At the r²SCAN+rVV10 level, a short-circuited W(110)/HfO2(001)/W(110) capacitor with a polar Pca2_1 film (8 cation planes thick, bcc W strained to fit the film, abrupt single-domain model, polarization counted from cubic fluorite, with 1/2 O added for each outermost cation at its top interface, polarized away from the top interface, at the interface that the polarization points toward) (remark: not checked against measurements) shows an areal density of O(film)–W(electrode) contacts of 8.9 per nm², a closest O(film)···W(electrode) contact of 2.02 angstrom, an avg. contact length, film O to electrode W of 2.10 angstrom, an areal density of Hf(film)–W(electrode) contacts of 29.3 per nm², a closest Hf(film)···W(electrode) contact of 2.81 angstrom and an avg. contact length, film Hf to electrode W of 3.24 angstrom.